C14 SrMg2 in P63/mmc; r2SCAN meta-GGA; ε″ (interband, 0.5 eV) 80; ε″ (interband, 0.75 eV) 58; ε″ (interband, 1 eV) 45; ε″ (interband, 1.25 eV) 24; ε″ (interband, 1.5 eV) 14; ε″ (interband, 2 eV) 5.5
YCuP in P-6m2; r2SCAN meta-GGA; ε″ (interband, 3 eV) 10; ε″ (interband, 5 eV) 9.5
CaNiO3 in R-3c; r²SCAN+U; volume 10.3 Å3/atom
ScZrRhZn in F-43m; r2SCAN meta-GGA; color coordinate L* 67; color coordinate a* 3; colour coordinate b* -2; chroma C* 3
La2PtSn3 in Pmm2, tin-119 Mössbauer spectra; r2SCAN meta-GGA; mean isomer shift δ with respect to CaSnO3 or SnO2 1.84 mm/s
CaLa2Pd4As4 in Pmmm; r2SCAN meta-GGA; La 5d PDOS per atom integrated over occupied states 2.1; La 5d-band center vs. E_F (occupied states) -2.97 eV; La 4f PDOS per atom integrated over occupied states 0.2; La 4f-band center vs. E_F (occupied states) -2.20 eV; Pd 4d PDOS per atom integrated over occupied states 9.2; Pd 4d-band center vs. E_F (occupied states) -3.53 eV
Y2MgPt4Al3 in P-4m2; r2SCAN meta-GGA; bulk modulus B_0 131 GPa
PrAgOSe in P4/nmm; HSE06 hybrid DFT (remark: 4f levels left out); calculated direct gap E_g^dir 2.08 eV
Hf3NiGe3 in C2/m; r2SCAN meta-GGA; average Bader volume of Hf 14.9 Å3; average Bader volume of Ni 14.1 Å3; average Bader volume of Ge 19.8 Å3
ZrVO4 in P21/c; r²SCAN+U; V_zz at the Zr nucleus 13.6 ×10²¹ V/m²; quadrupole asymmetry parameter for zirconium 0.17; Zr NQCC (absolute value) 57.9 MHz; frequency of the uppermost Zr NQR line 17.3 MHz; V_zz at the V nucleus -6.41 ×10²¹ V/m²; quadrupole asymmetry parameter for vanadium 0.87
Li2ScIrO6 in P21/c; r2SCAN meta-GGA; Fermi-level DOS projected onto Sc 3d orbitals (per eV per Sc atom) 0.039; Fermi-level DOS projected onto Ir 5d orbitals (per eV per Ir atom) 0.81; Fermi-level DOS projected onto O 2p orbitals (per eV per O atom) 0.25
K2NaMnO4 in Fddd; r²SCAN+U shifted to the HSE06 gap; n_∞ 1.77; high-frequency dielectric constant 3.14; refractive index at a wavelength of 589 nm 1.82; birefringence Δn at long wavelengths 0.017; birefringence at 589 nm 0.019; Abbe value 22